crystal	case	theory	remark	highest harmonic wavenumber of H [cm-1]	Bader charge of H [e]
hydrogen interstitial (H_i) in amorphous In-Sn oxide with In:Sn = 5:1	H bound to a pair of In atoms at distances of 1.78 and 1.98 Å, q = -1, no O closer to H than the one at 2.38 Å	r²SCAN	a learned potential made the glass; this method's wavenumbers just missed their lab check	1589	-0.41
H_O in a-SnZnO (Sn:Zn = 1:2)	q = +1, H–Sn = 1.81 Å, H–Zn = 1.84 Å, nearest O at 2.52 Å from H	r²SCAN	a learned potential made the glass; this method's wavenumbers just missed their lab check	1609	-0.43
H_O in a-InMgO (In:Mg = 5:1)	q = +1, d(H–In) = 1.87, 2.13, 2.18 Å, shortest d(H–O) = 2.54 Å	r²SCAN	a learned potential made the glass; this method's wavenumbers just missed their lab check	1398	-0.50
hydrogen interstitial (H_i) in amorphous In-Ge oxide with In:Ge = 5:1	H bound to a pair of In atoms at distances of 1.80 and 1.94 Å, q = -1, no O closer to H than the one at 2.30 Å	r²SCAN	a learned potential made the glass; this method's wavenumbers just missed their lab check	1653	-0.43